| Compound | System | Functional | Remark | Reaction energy (to the adsorbed products, before desorption) [eV] |
|---|---|---|---|---|
| Si0.5Ge0.5(100)-(2×1):Cl (one Cl per dimer atom) | etch step (*Ge)2GeCl2 → the surface without it + GeCl2(g) (GeCl2 leaving; once the site has reacted with 1 HCl), at the Ge that starts bonded to Cl at 2.17, Cl at 2.18, Ge at 2.45 and Ge at 2.46 Å, whose 2.45 Å bond breaks, whose 2.46 Å bond breaks, 1.22 nm² cell | HSE06-D3(BJ)//r2SCAN+rVV10 | not checked against measurements; includes the strain of a crowded layer; one random arrangement of the alloy | 1.46 |